First-principles data

With GGA-PBEsol, we obtain for a (10-10)-oriented AlInO3 surface (P63/mmc) (8.5 Å thick) an ionization energy of 5.78 eV.
Calculations on GeSiO4 (C2) with GGA-PBE yield an energy of formation of -2.13 eV/atom.